Calculated properties

α-cristobalite SiO2(101) at a hydroxyl coverage of 4.9 nm⁻² (one OH per silanol Si), reaction O-GeCl3* + H2O → O-GeCl2(OH)* + HCl (co-reactant's ligand exchange; following O-H* + GeCl4 → O-GeCl3* + HCl; the grafted Ge is bonded to one O of the surface), 1.63 nm² surface cell by transition-state theory on rev-vdW-DF2//r2SCAN+rVV10 (remark: r2SCAN+rVV10 missed its lab check on barriers) => log10 of the rate constant of crossing the barrier in s⁻¹ (from the adsorbed state, 300 °C) 4.9, log10 of the rate constant of crossing the barrier in s⁻¹ (from the adsorbed state, 400 °C) 5.7